Calculated properties

With HSE06, we obtain for monoclinic C9H6Cd2Cl3N7 (P21) a computed band-gap energy of 4.26 eV.
Calculations on Ba2Au6SnSi (R-3m) with r2SCAN yield a computed band-gap energy of 0.00 eV.